Calculations on CsAcO2 (P-3m1) with HSE06 yield a calculated band gap of 2.5 eV. With TASK, we obtain for BaY2PtO5 (P4/mbm) a calculated excess of the least direct gap over the band gap in TASK of 0.07 eV. Calculations on the Y<sub>2</sub>PdAg(111) surface (#225) with r2SCAN yield a work function of 3.0 eV. With r2SCAN+rVV10, we obtain for dolomite-type BaTi(BO<sub>3</sub>)<sub>2</sub> a density of 4.24 g/cm³, an energy above competing phases of 8 meV/atom and a cohesive energy of 6.78 eV/atom. With PBE, we obtain for Ni<sub>3</sub>Tl<sub>2</sub>S<sub>2</sub> (#166) a volume of 18 Å³ per atom. With VASP (PBEsol), we obtain for BP with Be impurities at 10^18.55 cm⁻³, grown at 1100 °C under conditions corresponding to 1 on a scale from anion-poor (0) to anion-rich (1) a log10 of the holes per cm³ of 18.33, a log10 of the compensating charge per cm³ of 15.34, a log10 of the solubility per cm³ of 18.76 and a supersaturation of -0.0697 eV. Calculations on ReO3-type ScF<sub>3</sub> with r2SCAN+rVV10 yield a net magnetic moment of 0.0 μB per atom. With r2SCAN, we obtain for Dy<sub>2</sub>ZrS<sub>5</sub> (#62) (remark: 4f moments left out) a net magnetic moment of 0.0 μB per atom. With PBE, we obtain for H2N–Si–Si–CN dimers at +1.5% strain a strain and crowding energy of -0.05 eV per dimer and an ionisation energy of 5.72 eV. With PBE, we obtain for Pt<sub>3</sub>BBi (#99) a volume of 17 Å³ per atom. Calculations on K<sub>3</sub>Cu<sub>3</sub>Sb<sub>2</sub> (#166) with HSE06 yield a calculated band gap of 1.8 eV. Calculations on the Yb<sub>2</sub>MgSi<sub>2</sub>(310) surface (#127) with r2SCAN+rVV10 yield a work function of 3.7 eV.